DFT results

LaTiGe [#139] | DFT (r2SCAN) | shortest Ti–Ge bond length: 2.78 Å | shortest La–Ge bond length: 3.13 Å
W₃CoB₃ [#63] | DFT (r2SCAN) | CIE L*: 80 | CIELAB a* (+ red, − green): -1 | CIELAB yellow-blue coordinate b*: 4 | chroma in the CIE L*a*b* colour space: 4
BaYAgS₃ [#63] | DFT (r2SCAN) | density-of-states mass of conduction electrons: 0.78 m₀ | effective density of states at the conduction band edge at room temperature: 1.7e+19 cm⁻³ | energy distance from the lowest conduction band to the next: 0.36 eV | hole mass: 0.91 m₀ | hole density-of-states effective mass: 0.96 m₀ | effective density of states in the valence band at room temperature: 2.4e+19 cm⁻³
Pd₉CuAu₂ [#123] | DFT (r2SCAN) | maximum ρλ over the transport axes: 8.98 ×10⁻¹⁶ Ω m² | degree of spin polarization of the current: 4 %
alpha-Ca(BH4)2 [Fddd] | DFT (r2SCAN) | per-atom electron population of the occupied B(2p) states: 2.8 | occupied B 2p band centre relative to the VBM: -1.21 eV | per-atom electron population of the occupied H(1s) states: 1.0 | occupied H 1s band centre relative to the VBM: -2.38 eV
Sr2NpTiO6 [C2/m] | hybrid DFT (HSE06) | theoretical VBM–CBM gap: 2.92 eV
MnAl₂ [#63] | DFT (r2SCAN) | real part of the dielectric function at 633 nm: -1.9 | imaginary permittivity ε″ at 633 nm: 27
Ni₃Pt [#139] | DFT (r2SCAN) | Im ε_inter at ħω = 3 eV: 10 | Im ε_inter at ħω = 5 eV: 5.3
Mg₂CuSi [#38] | DFT (r2SCAN) | density of states at the Fermi level: 0.29 per eV per atom
Sr₂CoScAsO₃ [#129] | hybrid DFT (HSE06) | theoretical VBM–CBM gap: 0.00 eV
VF₃ [#14] | r2SCAN+U | mean V Bader volume: 7.8 Å^3 | mean F Bader volume: 14.3 Å^3
V₃Ni₂Rh₃ [#47] | DFT (r2SCAN) | shear elastic modulus: 115 GPa | Young's modulus (Y): 298 GPa | Poisson's ratio ν: 0.29 | theoretical density: 9.55 g/cm³ | B: 237 GPa | universal elastic anisotropy index: 0.92
HoWO₄Cl [#12] | DFT (r2SCAN) | second-order elastic constant C46: 6.7 GPa
BaMgMo₂O₈ [#164] | r2SCAN shifted to the HSE06 gap | refractive index extrapolated to infinite wavelength: 1.85 | electronic dielectric constant: 3.42 | RI at 589 nm: 1.89 | long-wavelength birefringence: 0.001 | birefringence at 589 nm: 0.003 | Abbe number: 33
SrSn₃S₄ [#6] | r2SCAN+rVV10 shifted to the HSE06 gap | refractive index extrapolated to infinite wavelength: 3.22 | electronic dielectric constant: 10.3 | RI at 589 nm: 3.89 | long-wavelength birefringence: 0.383 | birefringence at 589 nm: 0.867 | direct absorption onset at α = 1 μm⁻¹: 1.62 eV
La₄MgSn₁₂ [#229] | DFT (r2SCAN) (remark: metallic, and in good metals electrons carry most of the heat) | bulk modulus divided by modulus of rigidity: 2.78 | speed of sound (longitudinal): 3.47 km/s | v_t: 1.71 km/s | average elastic wave velocity v_m: 1.92 km/s | characteristic Debye temperature Θ: 189 K | minimum phonon thermal conductivity: 0.42 W m⁻¹ K⁻¹